MoxW1−xS2 (x = 0.75)/molybdenum ditelluride bilayer / r2SCAN+rVV10 / binding energy 17.5 meV/Å² / spacing 3.64 Å / interface dipole 0.105 eV
Sb2Te2Se/molybdenum ditelluride bilayer / r2SCAN+rVV10 / binding energy 16.4 meV/Å² / spacing 3.72 Å / interface dipole 0.0346 eV
platinum disulfide/indium monoselenide bilayer / r2SCAN+rVV10 / binding energy 12.8 meV/Å² / spacing 3.32 Å / interface dipole 0.0561 eV
hafnium diselenide/tungsten diselenide bilayer / r2SCAN+rVV10 / binding energy 15.5 meV/Å² / spacing 3.54 Å / interface dipole 0.0463 eV
phosphorene on WS2 / r2SCAN+rVV10 / binding energy 18.8 meV/Å² / spacing 3.45 Å / interface dipole 0.0358 eV
ZrNI on Sb2Te3 / r2SCAN+rVV10 / binding energy 14.5 meV/Å² / spacing 3.74 Å / interface dipole -0.0799 eV
lead iodide/WSeTe bilayer / r2SCAN+rVV10 / binding energy 11.9 meV/Å² / spacing 3.85 Å / interface dipole -0.0108 eV
ScOBr on WSTe / r2SCAN+rVV10 / binding energy 12.7 meV/Å² / spacing 3.71 Å / interface dipole -0.0404 eV
PtSSe/MoSi2N4 bilayer / r2SCAN+rVV10 / binding energy 17.3 meV/Å² / spacing 3.40 Å / interface dipole 0.149 eV
SnSb2Te4 on PtTeS / r2SCAN+rVV10 (remark: unreliable, as it has next to no gap) / binding energy 17.0 meV/Å² / spacing 3.28 Å / interface dipole -0.695 eV
MoTeS/bismuth oxybromide bilayer / r2SCAN+rVV10 / binding energy 14.0 meV/Å² / spacing 3.37 Å / interface dipole 0.0810 eV
BiITe/molybdenum disulfide bilayer / r2SCAN+rVV10 / binding energy 14.2 meV/Å² / spacing 3.54 Å / interface dipole -0.0893 eV
platinum disulfide/WSi2N4 bilayer / r2SCAN+rVV10 / binding energy 18.1 meV/Å² / spacing 3.32 Å / interface dipole 0.146 eV
gallium(II) sulfide/tungsten sulfoselenide bilayer / r2SCAN+rVV10 / binding energy 15.0 meV/Å² / spacing 3.42 Å / interface dipole -0.0484 eV
platinum ditelluride/tungsten ditelluride bilayer / r2SCAN+rVV10 / binding energy 15.7 meV/Å² / spacing 3.85 Å / interface dipole 0.136 eV
lead(II) oxide/bismuth oxyiodide bilayer / r2SCAN+rVV10 / binding energy 10.0 meV/Å² / spacing 3.84 Å / interface dipole -0.0403 eV